First-principles data

LAK ΔSCF on r2SCAN geometries run on a-InGaZnO4 cooled at a rate of 270 × 10¹² K/s, Zn atom (neighbours O at 1.85, 1.88, 2.08 and 2.09 Å; nearest metal In at 3.10 Å; 2.75 Å from the defect) at interstitial H (charge +1; as a hydroxyl; nearest metals In at 2.4 Å, In at 2.6 Å, Zn at 2.8 Å, Zn at 2.8 Å and Ga at 2.8 Å) (remark: not checked against measurements; a learned potential made the glass; without the cell's charged background, about 0.2 eV higher per unit of positive charge) finished: Zn 2p binding energy relative to the average for zinc in the defect-free film = -0.08 eV